* the reaction CH3CH(CH2)NC(CH3)NCH(CH3)CH3* → CH3CH(CH3)NC(CH3)N* + CH3CHCH2* on Al/Ni-terminated NiAl(110): optB88-vdW//rev-vdW-DF2 (remark: the same calculation in rev-vdW-DF2 missed its lab check) forward activation barrier from the adsorbed reactant 0.71 eV
* HCHO* → HCO* + H* on Ru(10-11): harmonic transition-state theory on RPBE//rev-vdW-DF2 decadic logarithm of the forward rate coefficient in s⁻¹ at 200 °C 12.5, decadic logarithm of the forward rate coefficient in s⁻¹ at 300 °C 12.6, decadic logarithm of the forward rate coefficient in s⁻¹ at 400 °C 12.7, 300 °C reverse rate constant per site at unit coverages, log10(k/s⁻¹) 7.6, common logarithm of the reaction probability per molecule striking the surface from the gas at 300 °C 0.0
* product complex of the gas-phase ligand exchange Ti(N(CH3)2)4 + Al(CH3)3 → Ti(N(CH3)2)3(CH3) + Al(N(CH3)2)(CH3)2, in the singlet electronic state: ωB97M-V//ωB97X-D3(BJ) (remark: not checked against measurements) relative enthalpy ΔH at 298 K (isolated reactants taken as zero) -117.4 kJ mol⁻¹
* clean tungsten (110) surface, reaction Mo(PhEt)2 → C16H19Mo* + H* (by C-H scission; Mo(PhEt)2 = bis(ethylbenzene)molybdenum) at a full inhibitor layer of ethanol (bound by EtOH → C2H5O* + ½ H2; 6.7 per nm²), surface cell area 1.48 nm², p = 10 Pa: transition-state theory on rev-vdW-DF2//r²SCAN+rVV10 (remark: not checked against measurements; an unconfirmed saddle; assumes that the H is carried off; with estimated vibrations) log10 of net reaction events per site per second at 150 °C, disregarding competing reactions -23.0, log10 of net reaction events per site per second at 250 °C, disregarding competing reactions -19.2, log10 of net reaction events per site per second at 350 °C, disregarding competing reactions -16.6
* a-In-Ga-O (cation ratio In:Ga = 2:1), O atom (bonded to 3 In and 1 Ga; 2.64 Å from the defect) at an O vacancy holding two H (charge +2; as one H on metal and a hydroxyl; the missing O was bonded to 4 In; nearest metals In at 2.1 Å, In at 2.2 Å, In at 2.3 Å, In at 2.6 Å and In at 3.6 Å): r2SCAN (remark: not checked against measurements; a learned potential made the glass; without the cell's charged background, about 0.2 eV higher per unit of positive charge; with the core hole its sign may differ) O 1s binding energy shift without final-state effects, relative to the O average in the defect-free film 0.13 eV, O 1s BE shift (initial state only, same atom, defective minus pristine) 0.13 eV
* wurtzite-type AlN with calcium substituted on 16.7% and zirconium on 16.7% of the cation sites, (0001) epitaxial film, -1% biaxial strain, alloy modeled by one Al32Ca8Zr8N48 SQS: HSE06 on r²SCAN+rVV10 geometries (remark: this method missed its lab check) theoretical E_gap (counting any defect levels) 2.7 eV
* gaseous RhF2, name: rhodium difluoride: PBE0-D3(BJ)//ωB97X-D3(BJ) (remark: not checked against measurements) vertical IP 10.96 eV, IE_ad 10.69 eV, vertical electron affinity EA_v 2.31 eV, adiabatic electron affinity (EA_a) 2.42 eV, anion vertical detachment energy 2.67 eV
* La3Li4Ge4 [#71], relaxed using the r2SCAN functional, a the shortest axis and c the longest: r2SCAN v_F (Fermi-surface average) 4.39 ×10⁵ m/s
* tetragonal (P42/nmc) HfO2 with Yb on 6.25% of the cation sites and compensating vacancies on 1.56% of the O sites, stress-free, one quasi-random Hf30Yb2O63 cell: LDA (remark: the same calculation in r2SCAN+rVV10 missed its lab check; functionals disagree widely) average clamped static dielectric constant 42.5, lowest principal static dielectric constant at constant strain 21.0, intermediate principal static dielectric constant (strain-clamped) 51.0, highest principal static relative permittivity at constant strain 55.5
* amorphous In-Ga-Zn oxide (In:Ga:Zn = 4:1:1), Ga atom (bonded to 5 O; 3.41 Å from the defect) at an O vacancy (charge 0; the missing O was bonded to 2 In and 2 Ga; nearest metals Ga at 1.5 Å, Ga at 1.7 Å, In at 2.3 Å, In at 2.4 Å and Ga at 3.4 Å): r2SCAN (remark: not checked against measurements; a learned potential made the glass; the structure isn't a minimum in HSE06; with the core hole its sign may differ) Ga 1s binding energy shift without final-state effects, relative to the Ga average in the defect-free film 0.08 eV, Ga 1s BE shift (initial state only, same atom, defective minus pristine) -0.06 eV
* the aqueous conversion of [Ba(C6H5O7)(H2O)5]⁻ (distorted dodecahedral, singlet, ligand bound by 1 alcohol OH and 2 carboxyl O, protonated at coordinated alcohol O) to [Ba(C6H5O7)(H2O)6]⁻ (capped square antiprismatic, singlet, ligand bound by 1 alcohol OH and 2 carboxyl O, protonated at coordinated alcohol O), balanced by liquid water; ligand, in any protonation state: citrate: LC-ωPBE-D3(BJ)/SMD//B3LYP-D4 with no outer waters (remark: not checked against measurements) standard-state Gibbs free energy change (25 °C) 20.3 kJ mol⁻¹
* InGaZnO4 in a low-density amorphous state at 5.24 g/cm³, Zn atom (bonded to 4 O; 3.10 Å from the defect) at an O vacancy holding two H (charge +2; as one H on metal and a hydroxyl; the missing O was bonded to 2 Ga and 1 Zn; nearest metals Ga at 1.8 Å, Zn at 2.0 Å, Ga at 2.7 Å, Zn at 3.1 Å and Zn at 3.6 Å): LAK on r²SCAN geometries (remark: such values missed their lab check; a learned potential made the glass) C_Q (e²qQ/h) of ⁶⁷Zn 39.1 MHz